the gas-phase oxygen transfer Ru(CH3)Cp(CO) + N2O → RuO(CH3)Cp(CO) + N2 was studied in r2SCAN-D4//ωB97X-D3(BJ) (remark: the same calculation in ωB97M-V missed its lab check on activation energies; one step's saddle wasn't found in DFT; a far lower saddle may exist), where its enthalpy of the activated complex at 298 K relative to the separated-reactant asymptote (triplet route, elementary step 1 of 2) equals 104.2 kJ/mol.

Mn on W's site in WO3 (P21/c) was studied in HSE06 hybrid DFT (remark: less sure for a partly filled d or f shell; the carriers may be the host's own; the host's gap is unsure; a less sure level; this method missed its lab check), where its (2-/4-) level relative to the valence band maximum equals 2.28 eV and its (2-/4-) level's depth below the conduction band minimum equals 0.88 eV.

Within r2SCAN on r2SCAN+rVV10 geometries, a surface Hf atom (bonded to 5 O, and to F of the adsorbate; 1.7 Å below the adsorbate-free surface's top heavy atom) beside reacted HF (split into F (on Hf) and H (on O)) on bare amorphous HfO2 (coverage 0.84 per nm²) (remark: one small patch, and a learned potential made the glass; other products may be lower) is found to have a ground-state q_Bader(Hf) of 2.67 e and a Bader charge of Hf with the core hole (hole charge included) of 2.84 e.

Within RPBE//rev-vdW-DF2, the surface reaction CH₃CH₂OH_ads → CH₃CH₂O_ads + H_ads on Ru(0001) with 9.8 × 10¹⁴ cm⁻² of preadsorbed O (A = 1.02 nm²) (remark: any barrier to entering the layer is left out) is found to have a transition-state energy referenced to the vapour-phase reactant of 1.03 eV.

Zr_{Al}-Ga_{Al} in wurtzite aluminum nitride (charge 0, spin 1/2, about Cs symmetry, nucleus: N with 3 Al at 1.85 to 1.87 Å and 1 Zr at 2.14 Å, 2.14 Å from the atom with the most spin) was studied in PBEsol on HSE06 geometries, where its isotropic hyperfine parameter A_iso of ¹⁴N equals 0.22 MHz, its axial part b of the ¹⁴N hyperfine interaction (A∥ = a_iso + 2b) equals 1.89 MHz and its spin density integrated over the atom's Voronoi cell equals 0.052 electrons.

Within RPBE//rev-vdW-DF2, CFC(O)O adsorbed on the Ir(100) surface (remark: the same calculation in rev-vdW-DF2 missed its lab check) is found to have a reaction energy of formation from gaseous H₂O, CH₄, HF and H₂ of 4.37 eV.

Within HSE06 hybrid DFT, a near-interface H_i at the GaN(11̄00)/SiO₂ interface (0.1 Å into the amorphous SiO2 from interface 1, bonded to 1 N at charge +1, bonded to 1 N at charge -1, Fermi level at the VBM of GaN, against H2 molecules) (remark: one site in one model; the H stays a proton, with its electrons on the stack's own atoms; not checked against measurements) is found to have a formation energy (q = 0) of 0.96 eV and a formation energy (q = -1) of 3.91 eV.

S-substituted 3C-SiC (F-43m, 1.56% of the Si sublattice, dopant concentration 7.6×10²⁰ cm⁻³) (ordered doping, neutral -43m-symmetry centers, lattice parameters constrained to undoped r2SCAN values, excluding spin-orbit coupling) was studied in LAK on r2SCAN geometries (remark: not checked against measurements; another form is close in energy, and other methods may prefer it), where its valence-band shift ΔEv relative to the undoped crystal, aligned at the host cores equals -0.032 eV, its band-unfolding weight of the VBM state equals 96 %, its S character of the VBM equals 0.2 %, its doping-induced conduction band edge shift (aligned at the host cores) equals -0.139 eV, its fraction of spectral weight preserved at the conduction band edge equals 96 % and its atom-projected weight of S at the conduction band edge EC equals 6.3 %.

Within r2SCAN meta-GGA, S diffusion along the coincidence interface of Rh(111) with bcc Ta(110) (6:5 lattice match, 19.5° rotation, strains of -0.4% and -2.4% in Ta) (remark: this method missed its lab check; an idealized interface) is found to have a relative energy of substitutional S, referenced to the most stable S state there of 0.00 eV.

a shorted capacitor of wurtzite Al0.67Sc0.33N (0001) on Mo(110) and under Ti-ended TiN(111) (8 cation planes thick, ordered alloy with zigzag chains of the rarer cation, bcc Mo and rock-salt TiN strained to fit the film, abrupt single-domain model, polarized away from the top interface) was studied in LDA on r2SCAN+rVV10 geometries (remark: not checked against measurements; the top electrode is strained by up to 5.6%), where its electric field in the film perpendicular to the interfaces (positive in the polarisation direction) equals 3.7 MV/cm.

Within ωB97M(2) with measured sublimation enthalpies and rev-vdW-DF2's formation energy of the solid, the reaction Sc(MeCp)3(g) + SiH3CH3(g) → ScSi(s) + 3 cyclo[C(CH2)CHCHCHCH](g) + 5/2 H2(g) + CH4(g) (remark: the same calculation in ωB97M-V missed its lab check) is found to have an enthalpy change of the reaction at 298 K of 5.25 eV.

V_{O}-Ag_{Zn} in wurtzite zinc oxide (charge +2, spin 1/2, about Cs symmetry, nucleus: O with 3 Zn at 1.94 to 2.00 Å and 1 Ag at 2.04 Å, 2.04 Å from the atom with the most spin, mean of 2 alike) was studied in HSE06 hybrid DFT, where its p contribution to the site's PAW-sphere spin magnetisation equals 0.117 electrons.

the elementary step Si₃H₈* → SiH₃SiH₂SiH₂* + H* on the Si termination of TaSi₂(101̄2) at 9.2 nm⁻² Cl precoverage (A = 1.53 nm²) was studied in optB88-vdW//rev-vdW-DF2 (remark: the same calculation in rev-vdW-DF2 missed its lab check on clean surfaces' barriers; the surface itself rearranges; an adsorbed state may be short-lived; it may split as it lands; the layer has a lower arrangement that the search missed; the layer rearranges into a higher form than its reference, and a lower one may exist; may include a further rebuilding of the surface; the layer is metastable; getting through the layer probably has a higher barrier), where its intrinsic activation energy of the surface step, from the adsorbed reactant equals 1.12 eV.

The band of the bend of CH bonded to two C (the 6th highest in wavenumber of 8 such; one mode per cell) at the reacting site after the step O-H* + SiPh(OMe)3 → O-SiPh(OMe)2* + MeOH on α-cristobalite SiO2(101) with 4.9 single silanols per nm² (1.6 nm² cell) was studied in GGA-PBEsol (remark: not checked against measurements; another conformer than in r2SCAN+rVV10; the product may have lower forms), where its surface-normal component of the infrared intensity per cell equals 0.0 km/mol.

Within HSE06 hybrid DFT, a S_{O} center in ordered Hf₀.₅Zr₀.₅O₂ (Pc) (O site, 2 Hf + 1 Zr neighbours at a mean 2.11 Å, net moment 1 μB at charge +3 and 0 μB at charge +2, metastable form at charge +3) (remark: one charge is never the lowest (negative U); such values missed their lab check) is found to have an E_rel (q = +3, from the q = +2 geometry) of 0.88 eV, a Huang–Rhys factor S for relaxation in charge state +3 from the geometry of charge state +2 of 26, an effective harmonic phonon energy of the q = +3 potential energy curve in the +3/+2 configuration coordinate diagram of 26 meV, an E_rel (q = +2, from the q = +3 geometry) of 1.31 eV, a Huang–Rhys factor S for relaxation in charge state +2 from the geometry of charge state +3 of 39 and an effective harmonic phonon energy of the q = +2 potential energy curve in the +3/+2 configuration coordinate diagram of 29 meV.

An Au_{Sn} center in rutile tin dioxide (charge-state-specific ground-state geometry) was studied in DD-r2SCAN (remark: the spin is unsure; the supercell may bias an open shell's anisotropy; not checked against measurements), where its minimum principal component of the elastic dipole tensor, charge state -1, Fermi level at the valence band maximum (positive for expansion) equals 5.7 eV, its intermediate principal component of the defect elastic dipole in charge state -1, Fermi energy at the valence-band maximum, positive for a defect that expands the host equals 8.3 eV and its highest elastic dipole principal value for the defect with charge -1, Fermi level at the top of the valence band (expansion positive) equals 9.2 eV.